compound, space group, method, result
AsSeS, C2/m, r²SCAN+rVV10, per-atom electron population of the occupied S(3p) states 4.2; occupied S 3p band center relative to the valence band maximum -3.65 eV
WC-type chromium monocarbide, "P-6m2, #187", r²SCAN, per-atom electron population of the occupied Cr(3d) states 5.0; centroid of the occupied Cr 3d PDOS (EF = 0) -2.77 eV; per-atom electron population of the occupied C(2p) states 3.1; centroid of the occupied C 2p PDOS (EF = 0) -3.94 eV
BaSr6Mg, Amm2, r²SCAN, per-atom electron population of the occupied Ba(5p) states 6.0; centroid of the occupied Ba 5p PDOS (EF = 0) -14.57 eV
tetragonal Pd₇SnP₂, "I4/mmm, #139", r²SCAN, per-atom electron population of the occupied Pd(4d) states 9.2; centroid of the occupied Pd 4d PDOS (EF = 0) -3.56 eV; per-atom electron population of the occupied Sn(5s) states 1.4; centroid of the occupied Sn 5s PDOS (EF = 0) -8.09 eV; per-atom electron population of the occupied Sn(5p) states 2.6; centroid of the occupied Sn 5p PDOS (EF = 0) -4.22 eV
SrAgIn4, Cmcm, r²SCAN, per-atom electron population of the occupied Ag(4d) states 9.7; centroid of the occupied Ag 4d PDOS (EF = 0) -5.56 eV; per-atom electron population of the occupied In(5s) states 1.3; centroid of the occupied In 5s PDOS (EF = 0) -5.31 eV; per-atom electron population of the occupied In(5p) states 2.2; centroid of the occupied In 5p PDOS (EF = 0) -2.88 eV
orthorhombic Sc₃IrPd₂, "Cmmm, #65", r²SCAN, per-atom electron population of the occupied Sc(3d) states 1.8; centroid of the occupied Sc 3d PDOS (EF = 0) -2.73 eV; per-atom electron population of the occupied Ir(5d) states 8.1; centroid of the occupied Ir 5d PDOS (EF = 0) -3.08 eV; per-atom electron population of the occupied Pd(4d) states 9.3; centroid of the occupied Pd 4d PDOS (EF = 0) -3.72 eV
tetragonal Zr₃Tc₂Al, "P4/mmm, #123", r²SCAN, per-atom electron population of the occupied Zr(4d) states 3.0; centroid of the occupied Zr 4d PDOS (EF = 0) -1.98 eV; per-atom electron population of the occupied Tc(4d) states 6.2; centroid of the occupied Tc 4d PDOS (EF = 0) -1.74 eV; per-atom electron population of the occupied Al(3p) states 2.3; centroid of the occupied Al 3p PDOS (EF = 0) -2.35 eV
tetragonal La₈CuMn₇O₂₄, "P4/mmm, #123", r²SCAN+U, per-atom electron population of the occupied La(5d) states 1.1; centroid of the occupied La 5d PDOS (EF = 0) -4.91 eV; per-atom electron population of the occupied La(4f) states 0.2; centroid of the occupied La 4f PDOS (EF = 0) -3.90 eV; per-atom electron population of the occupied Cu(3d) states 9.3; centroid of the occupied Cu 3d PDOS (EF = 0) -3.71 eV
monoclinic C₁₈H₆Br₂N₂O₂, "P2₁/c, #14", r²SCAN+rVV10, per-atom electron population of the occupied N(2p) states 3.5; occupied N 2p band center relative to the valence band maximum -4.38 eV; per-atom electron population of the occupied Br(4p) states 5.0; occupied Br 4p band center relative to the valence band maximum -2.53 eV
orthorhombic Ba₅In₄Te₄S₇, "Imm2, #44", r²SCAN+rVV10, per-atom electron population of the occupied Ba(5p) states 6.0; occupied Ba 5p band center relative to the valence band maximum -12.57 eV; per-atom electron population of the occupied In(5s) states 1.0; occupied In 5s band center relative to the valence band maximum -6.17 eV; per-atom electron population of the occupied In(5p) states 1.7; per-atom electron population of the occupied Te(5s) states 1.7
tetragonal FeCrN₂, "I-42d, #122", r²SCAN, per-atom electron population of the occupied Fe(3d) states 6.1; centroid of the occupied Fe 3d PDOS (EF = 0) -4.00 eV; per-atom electron population of the occupied Cr(3d) states 4.4; centroid of the occupied Cr 3d PDOS (EF = 0) -3.30 eV; per-atom electron population of the occupied N(2p) states 4.3; centroid of the occupied N 2p PDOS (EF = 0) -4.90 eV
monoclinic Sc₃GaO, "C2/m, #12", r²SCAN, per-atom electron population of the occupied Sc(3d) states 1.7; centroid of the occupied Sc 3d PDOS (EF = 0) -2.00 eV; per-atom electron population of the occupied Ga(4s) states 1.3; centroid of the occupied Ga 4s PDOS (EF = 0) -6.46 eV; per-atom electron population of the occupied Ga(4p) states 2.8; centroid of the occupied Ga 4p PDOS (EF = 0) -1.89 eV
orthorhombic YHfNi₁₀, "Pmmm, #47", r²SCAN, per-atom electron population of the occupied Y(4d) states 2.3; centroid of the occupied Y 4d PDOS (EF = 0) -2.80 eV; per-atom electron population of the occupied Hf(5d) states 3.0; centroid of the occupied Hf 5d PDOS (EF = 0) -3.01 eV; per-atom electron population of the occupied Ni(3d) states 8.8; centroid of the occupied Ni 3d PDOS (EF = 0) -2.10 eV
monoclinic Na₂ZrSn₃Se₆, "C2/m, #12", r²SCAN+rVV10, per-atom electron population of the occupied Zr(4d) states 2.7; per-atom electron population of the occupied Sn(5s) states 1.9; occupied Sn 5s band center relative to the valence band maximum -6.16 eV; per-atom electron population of the occupied Sn(5p) states 1.7; per-atom electron population of the occupied Se(4p) states 4.7; occupied Se 4p band center relative to the valence band maximum -3.24 eV
vacancy-ordered double perovskite potassium hexachlorotitanate, -, r²SCAN+rVV10, per-atom electron population of the occupied K(3p) states 6.0; occupied K 3p band center relative to the valence band maximum -11.61 eV; per-atom electron population of the occupied Ti(3d) states 2.4; per-atom electron population of the occupied Cl(3p) states 5.5; occupied Cl 3p band center relative to the valence band maximum -1.61 eV
orthorhombic SrMgSi₂, "Pnma, #62", r²SCAN, per-atom electron population of the occupied Si(3p) states 3.6; centroid of the occupied Si 3p PDOS (EF = 0) -3.35 eV